First-principles data

Ga1 In1 O4 Zn1 (space group P2/m), substitutional aluminum on the zinc site paired with an oxygen monovacancy, with its cations ordered, on the O site with 3 In + 1 Zn neighbours at a mean 2.12 Å, net spin 0 μB at charge +3 and 1 μB at charge +2 by HSE06 (remark: one charge is never the lowest (negative U); the pair isn't bound at some charges; from an extrapolated curve; such barriers missed their lab check, and real ones can be far lower) => classical capture barrier from the configuration-coordinate curves (electron capture at charge +3) 0.02 eV, Marcus capture barrier (electron capture at charge +3) 0.03 eV, Marcus capture barrier (hole capture at charge +2) 0.77 eV